1. Na2Li3F5 (space group I4/mmm), +3% biaxial strain in the (001) plane, other dimensions held: DFT (PBEsol) (remark: doubtful) hole conductivity effective mass (directional harmonic mean) 3.380 m0
2. SrPbTi2O6 (space group Amm2): SCAN (remark: doubtful) hole conductivity effective mass (directional harmonic mean) 1.470 m0
3. WMoS3Se (space group P3m1), +1.2% biaxial strain in the (0001) plane: PBE+D3(BJ) hole conductivity effective mass (directional harmonic mean) 0.675 m0, total energy per atom referenced to zero strain 4.029 meV/atom, direction-averaged in-plane stress σ_ip (positive for tension) 3.170 GPa
4. Li4PbSe2I2 (space group P4/mmm): LAK hole conductivity effective mass (directional harmonic mean) 0.926 m0
5. NaO (space group Immm), -3.6% biaxial strain in the (010) plane, other dimensions held: DFT (PBE) hole conductivity effective mass (directional harmonic mean) 2.710 m0, total energy per atom referenced to zero strain 14.33 meV/atom, direction-averaged in-plane stress σ_ip (positive for tension) -4.707 GPa
6. W3MoSe8 (space group Pmm2), at 1.5 GPa: DFT (PBEsol) hole conductivity effective mass (directional harmonic mean) 0.793 m0
7. Hf3SSe5 (space group R3), +1% (0001) biaxial strain, out-of-plane dimension fixed: DFT-LDA hole conductivity effective mass (directional harmonic mean) 0.562 m0
8. PbCd2S3 (space group Cc): DFT (PBEsol) hole conductivity effective mass (directional harmonic mean) 1.015 m0
9. Bi4S3Te3, sheet, in-plane ε_xx = ε_yy = +1.6%: PBE+D3(BJ) (remark: doubtful) hole conductivity effective mass (directional harmonic mean) 0.300 m0
10. Mg2AlTaO6 (space group P4/mmm): DFT (PBEsol) (remark: doubtful) hole conductivity effective mass (directional harmonic mean) 1.459 m0
11. TiSnO4 (space group Pnc2): GLLB-SC (remark: doubtful) hole conductivity effective mass (directional harmonic mean) 3.411 m0
12. Y4MgZnSe8 (space group F-43m), at 0.5 GPa: DFT (PBE) hole conductivity effective mass (directional harmonic mean) 0.408 m0
13. Al2O3 (space group R-3), (0001) biaxial strain, ε = -4.5%: DFT (PBE) (remark: doubtful) hole conductivity effective mass (directional harmonic mean) 1.211 m0
14. Cd7S5Se2 (space group I-4m2): DFT (PBEsol) hole conductivity effective mass (directional harmonic mean) 0.249 m0
15. Ga3Al3P5As (space group P3m1), (0001) biaxial strain, ε = +1%: revPBE hole conductivity effective mass (directional harmonic mean) 0.335 m0
16. CsRbGe2Br6 (space group P4/mmm): vdW-DF-cx hole conductivity effective mass (directional harmonic mean) 0.068 m0
17. K2NaGaP2 (space group Ibam), under uniaxial strain of +3% in the [010] direction: PBE+D4 (remark: doubtful) hole conductivity effective mass (directional harmonic mean) 0.514 m0
18. LaCuOS (space group P4/nmm): DFT (r2SCAN) hole conductivity effective mass (directional harmonic mean) 0.880 m0
19. CaSO4 (space group F-43m), +2% uniaxial strain along [111]: RPBE (remark: doubtful) hole conductivity effective mass (directional harmonic mean) 4.253 m0
20. GaP: DFT (PBEsol) hole conductivity effective mass (directional harmonic mean) 0.207 m0; vs measured: hole mass = 0.5 m_e (mean value)
21. TaVMoO8 (space group P1), P1 order with 100% unlike pairs: DFT (PBEsol) hole conductivity effective mass (directional harmonic mean) 1.790 m0, energy difference ΔE with respect to the Cm ordered configuration 3.867 meV/atom
22. rutile GeO2 (space group P4_2/mnm), -3% (001) biaxial strain, out-of-plane dimension fixed: LAK hole conductivity effective mass (directional harmonic mean) 1.264 m0, total energy per atom referenced to zero strain 32.33 meV/atom, direction-averaged in-plane stress σ_ip (positive for tension) -19.18 GPa
23. Mo2SSe2Te (space group P2_1/m), +2.4% (001) biaxial strain, out-of-plane dimension fixed: r²SCAN+D3(BJ) hole conductivity effective mass (directional harmonic mean) 0.961 m0, total energy per atom referenced to zero strain 15.21 meV/atom, direction-averaged in-plane stress σ_ip (positive for tension) 4.680 GPa
24. MgCd2Zn2Te5 (space group Imm2): DFT-LDA hole conductivity effective mass (directional harmonic mean) 0.203 m0
25. Mg2ZnO3 (space group P-6m2), +1% (0001) biaxial strain, out-of-plane dimension fixed: DFT (r2SCAN) hole conductivity effective mass (directional harmonic mean) 1.864 m0, total energy per atom referenced to zero strain 2.146 meV/atom, direction-averaged in-plane stress σ_ip (positive for tension) 3.189 GPa
26. SnGeSeTe (space group Pm), +5.4% [100]/[010] shear strain: rev-vdW-DF2 hole conductivity effective mass (directional harmonic mean) 0.364 m0, total energy per atom referenced to zero strain 9.273 meV/atom, stress in shear 1.958 GPa
27. ScBi2FeO6 (space group R3), -1% biaxial strain in the (0001) plane: PBEsol+U hole conductivity effective mass (directional harmonic mean) 1.382 m0, largest atomic spin magnetic moment 4.190 μ_B, total energy per atom referenced to zero strain 2.588 meV/atom, direction-averaged in-plane stress σ_ip (positive for tension) -3.206 GPa
28. GaAlO3 (space group R3): DFT (PBE) hole conductivity effective mass (directional harmonic mean) 2.078 m0
29. YSc5In2N8 (space group R3m): DFT (PBE) hole conductivity effective mass (directional harmonic mean) 0.442 m0
30. HfGeO4 (space group P-4m2): DFT (PBE) (remark: doubtful) hole conductivity effective mass (directional harmonic mean) 1.664 m0
31. CsLiTa2O6 (space group Pmm2): DFT (PBEsol) (remark: doubtful) hole conductivity effective mass (directional harmonic mean) 1.434 m0
32. GeSi4C5 (space group I-4): DFT (PBE) hole conductivity effective mass (directional harmonic mean) 0.471 m0